Within PBEsol0, a neutral O vacancy defect (v_{O}) in MgCaO2 [No. 166] (28 atoms per supercell) (remark: doubtful) is found to have a theoretical widest gap near the Fermi level of 3.223 eV. Within HSE06@PBE, HfZrGe2O8 [No. 82] is found to have a theoretical widest gap near the Fermi level of 6.157 eV and a theoretical gap between filled and empty levels of 6.157 eV. A neutral Ca-on-Mg antisite (Ca_{Mg}) in CaMgO4 [No. 14] (24 atoms per supercell) was studied in HSE06@PBE, where its theoretical widest gap near the Fermi level equals 5.654 eV and its theoretical gap between filled and empty levels equals 5.654 eV. A N dopant on an O site (N_{O}) in rutile titanium(IV) oxide [No. 136] (site fraction 1/16) was studied in PBE0 (remark: doubtful), where its theoretical widest gap near the Fermi level equals 2.914 eV and its net spin moment of the cell equals 1 μB. In the lab, undoped TiO2 (rutile, P42/mnm) shows a band gap of 3.0 eV.